## AlCoIrTa (R3m)
DFT-HSE06 results
calculated largest spacing between adjacent energy levels near the Fermi level: 1.132 eV
calculated gap between the highest occupied and lowest unoccupied levels: 1.132 eV
maximum spin magnetic moment on a single atom: 1.815 μB

## (100) AlIn8 surface (I4/mmm), 15.2 Å thick film
DFT-PBEsol results
specific surface energy: 0.5 J/m^2

## (110) Au2CuTa surface (P4/mmm), 6.2 Å thick film
DFT-r2SCAN results
specific surface energy: 1.7 J/m^2

## AgCNS (Pnnm), Se substituting for N, 1 in 8
PET-OMat-S (machine-learned potential) results
ΔE_sub: 1.3 eV

## (11-20) AuBa2Si surface (R3m), 4.4 Å thick film
DFT-PBEsol results
specific surface energy: 0.6 J/m^2

## CaGaGeRh2 (I4mm)
DFT-r2SCAN results
a-axis length: 4.190 Å
lattice parameter c: 10.24 Å

## (100) Co2Ga2Sr surface (P4/nmm), 4.2 Å thick film
DFT-PBEsol results
E_vac − E_F: 2.8 eV

## MoO2Sc (R-3m)
DFT (LDA) results
calculated bandgap: 0.0 eV

## ordered ZnSi0.5Ge0.5As2 (Ama2)
SevenNet-l3i5 (machine-learned potential) results
transverse acoustic velocity v_T in polycrystalline form: 2.056 km/s
Debye temperature derived from elastic moduli: 241.5 K

## Pt5Ni (P-62m), (10-10) surface, 8.1 Å film
DFT-HSE06 results
remark: doubtful: the cells may be in different spin or electronic states, so their differences needn't come from the stated change
near-Fermi-level density of states (DOS, window half-width ≈ 0.2 eV): 0.448 states/eV per atom
spin polarisation near the Fermi level: -62.94 %
maximum spin magnetic moment on a single atom: 1.468 μB

## In5P3As2 (C2), (100) surface, 9.4 Å film
DFT-HSE06 results
CBM depth below vacuum: 3.5 eV

## (010) ordered In0.25Ga0.25Al0.5N surface (C2/m), 7.5 Å thick film
DFT-HSE06 results
IP: 4.9 eV